Simulation summary

[RPBE ΔSCF on r2SCAN+rVV10 geometries] bare (110) face of RuAl, surface Al atom (bonded to 6 Ru and 4 Al, and to Cl and W of the adsorbate; level with the adsorbate-free surface's top heavy atom) beside reacted WOCl4 (split into Cl3OW (on Al and Ru) and Cl (on Al and Ru)), coverage 1.00 per nm² (remark: its lab check passed, but had no case like this; other products may be lower): ΔE_B(Al 2p3/2) relative to the substrate line = 0.74 eV
[RPBE//r2SCAN+rVV10] hydroxylated α-cristobalite SiO2(101) with 4.9 single silanols per nm², reaction O-H* + WF6 → O-WF5* + HF (first ligand exchange), 1.63 nm² cell (remark: not checked against measurements): energy of adsorption before reaction, with negative values for bound states = 0.21 eV, net reaction energy including product desorption, from separated reactants to separated products = 0.13 eV, overall reaction energy at the best site found, separated reactants to separated products = 0.11 eV, reaction energy from separated reactants to adsorbed products, before desorption = 0.64 eV, ΔE_des of the gaseous product = -0.50 eV